formula & space group & system & functional & remark & Q$_{vac}$ (equilibrium, from the most stable site) [eV] \\
\hline
Ag & Fm$\bar{3}$m, cubic & Hf in solid solution & RPBE on r2SCAN geometries & the same calculation in r2SCAN missed its lab check on differences between solutes & 1.54 \\
Ta & Im$\bar{3}$m, cubic & Hf in solid solution & RPBE on r2SCAN geometries & the same calculation in r2SCAN missed its lab check on differences between solutes & 3.27 \\
Al & Fm$\bar{3}$m, cubic & La in solid solution & DFT (r2SCAN) & this method missed its lab check on differences between solutes & 0.84 \\
Au & Fm$\bar{3}$m, cubic & Fe in solid solution & RPBE on r2SCAN geometries & the same calculation in r2SCAN missed its lab check on differences between solutes & 0.98 \\
Ir & Fm-3m & dissolved Sb & DFT (r2SCAN) & this method missed its lab check on differences between solutes & 3.74 \\
Re & P6$_3$/mmc, hexagonal & Sc in solid solution & RPBE on r2SCAN geometries & the same calculation in r2SCAN missed its lab check on differences between solutes & 4.19 \\
W & Im$\bar{3}$m, cubic & Rh in solid solution & RPBE on r2SCAN geometries & the same calculation in r2SCAN missed its lab check on differences between solutes & 4.29 \\
Os & P6$_3$/mmc, hexagonal & In in solid solution & PBEsol on r2SCAN geometries & the same calculation in r2SCAN missed its lab check on differences between solutes & 6.06 \\